Calculated properties

Formula	Case	Functional	Remark	Solution energy (taking up rock-salt CaO and giving off monoclinic HfO2) [eV per Ca]
substrate-free Hf0.5Zr0.5O2 film with a thickness of 6 cation layers, cut parallel to the (001) plane of the polar Pca21 crystal	polar axis c, Hf and Zr in alternate planes, 1×2 cell, with 2 × (OH⁻ added on the positive face and H⁺ added on the negative face), doped with 1 Ca for Hf and 1 O vacancy per 53 Å² cell, dopants in the outermost cation layer at the polarization's positive face	r2SCAN+rVV10	not checked against measurements; includes a lasting rearrangement of the host	-0.536